Computed values

Zn3Sb2 in Pn-3m; PBEsol (remark: doubtful); electronic DOS in a window of about ±0.2 eV centered on the Fermi energy 0.210 states/eV per atom
IrCu2Al6 in P2/m; WC; electronic DOS in a window of about ±0.2 eV centered on the Fermi energy 0.335 states/eV per atom
ZrSSe in P63mc, keeping the MoSSe lattice; r2SCAN; electronic DOS in a window of about ±0.2 eV centered on the Fermi energy 0.550 states/eV per atom
MoNiSi in F-43m; rev-vdW-DF2; electronic DOS in a window of about ±0.2 eV centered on the Fermi energy 1.182 states/eV per atom; average Fermi velocity 2.072 10⁵ m/s; spin polarization near EF 15.95 %; maximum atom-resolved spin moment 0.897 μ_B
MoCrSi2 in P21; PBEsol; electronic DOS in a window of about ±0.2 eV centered on the Fermi energy 0.896 states/eV per atom; spin polarization near EF 4.78 %
PtMoTe4 in P-6m2, under biaxial strain of -1% in the (0001) plane; LDA; electronic DOS in a window of about ±0.2 eV centered on the Fermi energy 0.427 states/eV per atom
W3Mo3B2P2 in Amm2, under biaxial strain of +2% in the (001) plane; PBEsol; electronic DOS in a window of about ±0.2 eV centered on the Fermi energy 0.549 states/eV per atom; strain energy 13.45 meV per atom; mean in-plane stress (negative in compression) 8.381 GPa
KB2C6 in Amm2; r2SCAN; electronic DOS in a window of about ±0.2 eV centered on the Fermi energy 0.218 states/eV per atom
TiTaMo4 in Amm2; AM05; electronic DOS in a window of about ±0.2 eV centered on the Fermi energy 0.651 states/eV per atom
PbHgSSe in Pmm2, at p = 4.5 GPa; PBE+D3; electronic DOS in a window of about ±0.2 eV centered on the Fermi energy 0.210 states/eV per atom; average Fermi velocity 7.522 10⁵ m/s
Ba2CuS3 in P-6; r2SCAN; electronic DOS in a window of about ±0.2 eV centered on the Fermi energy 0.476 states/eV per atom; spin polarization near EF -82.46 %; maximum atom-resolved spin moment 0.364 μ_B
CPb3 in P-4m2, under biaxial strain of +3% in the (001) plane; PBEsol; electronic DOS in a window of about ±0.2 eV centered on the Fermi energy 0.550 states/eV per atom; average Fermi velocity 6.417 10⁵ m/s; mean in-plane stress (negative in compression) 1.718 GPa
Fe in Fm-3m, under biaxial strain of +3% in the (110) plane; r2SCAN; electronic DOS in a window of about ±0.2 eV centered on the Fermi energy 0.771 states/eV per atom; average Fermi velocity 4.196 10⁵ m/s; spin polarization near EF -68.06 %; maximum atom-resolved spin moment 2.692 μ_B [experiment: unstrained Fe (fcc, Fm-3m): ordered moment = 0.7 μB (for Fe, metastable fcc phase)]
hexagonal NiS; r2SCAN+rVV10; electronic DOS in a window of about ±0.2 eV centered on the Fermi energy 0.635 states/eV per atom; average Fermi velocity 3.533 10⁵ m/s
PtAu in P-6m2, under biaxial strain of +2.25% in the (0001) plane; r2SCAN (remark: doubtful); electronic DOS in a window of about ±0.2 eV centered on the Fermi energy 0.520 states/eV per atom; strain energy 14.45 meV per atom
IrRh2NiAl4 in Pmm2; LDA; electronic DOS in a window of about ±0.2 eV centered on the Fermi energy 0.415 states/eV per atom
KLaRu2O6 in Imm2; TPSS; electronic DOS in a window of about ±0.2 eV centered on the Fermi energy 0.312 states/eV per atom; spin polarization near EF -67.66 %; maximum atom-resolved spin moment 1.358 μ_B
W3Mo in P2/m, biaxially strained by -2.4% in the (100) plane, cell otherwise fixed; PBE; electronic DOS in a window of about ±0.2 eV centered on the Fermi energy 0.487 states/eV per atom; average Fermi velocity 7.567 10⁵ m/s; strain energy 42.40 meV per atom; mean in-plane stress (negative in compression) -18.48 GPa
TaNbCo6 in P4/mmm, shear strain of +3.6% between the [110] and [001] directions; PBE; electronic DOS in a window of about ±0.2 eV centered on the Fermi energy 1.020 states/eV per atom; strain energy 8.059 meV per atom; τ_shear 5.974 GPa
YHf2Zr in Pmm2; r2SCAN; electronic DOS in a window of about ±0.2 eV centered on the Fermi energy 0.768 states/eV per atom; average Fermi velocity 2.962 10⁵ m/s
VWS2Se2, two-dimensional crystal; r2SCAN (remark: doubtful: the average over energy may be far from the value at the Fermi level itself, and can even change the other way); electronic DOS in a window of about ±0.2 eV centered on the Fermi energy 0.432 states/eV per atom
Pd3AuSn2 in P-3m1, +2% [1-100] uniaxial strain; PBEsol; electronic DOS in a window of about ±0.2 eV centered on the Fermi energy 0.361 states/eV per atom; strain energy 1.622 meV per atom; uniaxial tensile stress (negative in compression) 1.340 GPa
ZrAl2Sn in Pmm2, +1% [100] uniaxial strain; WC; electronic DOS in a window of about ±0.2 eV centered on the Fermi energy 0.427 states/eV per atom
Cu2O3 in Pn-3m; LDA; electronic DOS in a window of about ±0.2 eV centered on the Fermi energy 0.817 states/eV per atom
HfTiGe2Si2 in C2; SCAN; electronic DOS in a window of about ±0.2 eV centered on the Fermi energy 0.328 states/eV per atom
ZnAl2GeO6 in P-6m2; LDA+SOC; electronic DOS in a window of about ±0.2 eV centered on the Fermi energy 0.073 states/eV per atom
W2VGeSi5 in Cm; PBEsol; electronic DOS in a window of about ±0.2 eV centered on the Fermi energy 0.327 states/eV per atom
PdNiGe in P4/nmm, +1.5% biaxial strain in the (001) plane; PBEsol; electronic DOS in a window of about ±0.2 eV centered on the Fermi energy 0.169 states/eV per atom; strain energy 4.685 meV per atom; mean in-plane stress (negative in compression) 3.807 GPa
Nb2WMo2 in I4/mmm, -4.5% [100] uniaxial strain; revPBE; electronic DOS in a window of about ±0.2 eV centered on the Fermi energy 0.545 states/eV per atom
Pd2Ge in P63/mmc; PBE; electronic DOS in a window of about ±0.2 eV centered on the Fermi energy 0.577 states/eV per atom
Pt3Cd3Ge2 in Pmm2; LDA; electronic DOS in a window of about ±0.2 eV centered on the Fermi energy 0.347 states/eV per atom
Pd2GeSi in Pmn21, -0.75% biaxial strain in the (001) plane; r2SCAN; electronic DOS in a window of about ±0.2 eV centered on the Fermi energy 0.242 states/eV per atom; strain energy 1.152 meV per atom; mean in-plane stress (negative in compression) -1.530 GPa